{"compound": "aqueous reaction H15FSi10 (SMILES F[Si]12[SiH2][SiH]3[SiH2][SiH]([SiH2][SiH]([SiH2]3)[SiH2]1)[SiH2]2) + HOCl → HCl + H15FOSi10 (SMILES F[Si]12O[SiH2][SiH]3[SiH2][SiH]([SiH2][SiH]([SiH2]3)[SiH2]1)[SiH2]2)", "system": "1 M undissociated species in pure water, implicit solvent only", "method": "LC-ωPBE-D3(BJ)/SMD//B3LYP-D4", "remark": "checked against only a few measurements", "Δ_rG(25 °C) [kJ/mol]": -407.6}
{"compound": "the aqueous reaction HF + C6H5F3Si (SMILES F[Si](F)(F)c1ccccc1) → SiF4 + C6H6 (SMILES c1ccccc1)", "system": "undissociated molecules at 1 mol/L in pure water, no explicit solvent", "method": "PBE0-D3(BJ)/SMD//B3LYP-D4", "remark": "checked against only a few measurements; the continuum hydrates HF too weakly", "Δ_rG(25 °C) [kJ/mol]": -104.6}
{"compound": "transformation of HF plus Zn(OH)(SH)(H2O)2 into H2S plus ZnF(OH)(H2O)2 under aqueous conditions", "system": "1 M undissociated species in pure water, implicit solvent only", "method": "ωB97M-V/C-PCM//B3LYP-D4", "remark": "checked against only a few measurements", "Δ_rG(25 °C) [kJ/mol]": -2.1}
{"compound": "transformation of SiH2F(SiH3) plus NH2OH into SiH2F(ONH2) plus SiH4 under aqueous conditions", "system": "1 M undissociated species in pure water, implicit solvent only", "method": "DLPNO-CCSD(T)/CBS//B3LYP-D4 plus ωB97M-V/SMD solvation", "remark": "checked against only a few measurements", "Δ_rG(25 °C) [kJ/mol]": -104.2}